r²SCAN predicts that S on O's site in monoclinic HfO2 (P21/c) (on the O site with 3 Hf neighbours at a mean 2.08 Å, net spin 0 μB at charge 0 and 1 μB at charge -1) (remark: one charge would lose its carrier to a band) has a generalized coordinate change ΔQ, charge states 0/-1 of 1.30 amu^½ Å and a max. atomic displacement, 0/-1 of 0.10 Å.